Simulation summary

Task: estimate the DD-PBE0 on HSE06 geometries result for substitutional Mg (Mg_Si) in c-Si (charge 0, spin 1, about C3v symmetry, nucleus: Si with 3 Si at 2.32 to 2.33 Å and 1 Mg at 2.61 Å, with the most spin, mean of 3 alike).
Answer: Voronoi spin population of the atom 0.261 electrons

Task: estimate the HSE06 result for an interstitial H atom (Hᵢ) in 4H-SiC (4H polytype, charge 0, spin 1/2, about C3v symmetry, nucleus: Si with 4 C at 1.88 to 1.89 Å, 3.95 Å from the atom with the most spin, mean of 3 alike) (remark: this charge is never the stable one).
Answer: Voronoi spin population of the atom 0.017 electrons, atomic s spin population ρ_s (PAW sphere) 0.004 electrons, l = 1 component of the spin population in the atom's PAW sphere 0.009 electrons and d contribution to the site's PAW-sphere spin magnetisation 0.001 electrons

Task: estimate the DD-PBE0 on HSE06 geometries result for a Hf vacancy (V_Hf) in monoclinic HfO₂ (P2₁/c) (charge +1, spin 1/2, about C1 symmetry, nucleus: Hf with 7 O at 2.04 to 2.22 Å, 2.22 Å from the atom with the most spin) (remark: a lower, rearranged state exists; the state is in doubt).
Answer: Voronoi spin population of the atom -0.006 electrons

Q: What does HSE06 give for Al on Si's site next to a vacancy of N in β-Si3N4 (P63/m) (charge +1, spin 1/2, on the N site with 3 Si at a mean 1.73 Å, about Cs symmetry, nucleus: Si with 3 N at 1.69 Å, with the most spin, mean of 2 alike) (remark: this charge is never the stable one)?
A: The Voronoi spin population of the atom is 0.267 electrons, the atomic s spin population ρ_s (PAW sphere) is 0.017 electrons, the l = 1 component of the spin population in the atom's PAW sphere is 0.051 electrons and the d contribution to the site's PAW-sphere spin magnetisation is 0.014 electrons.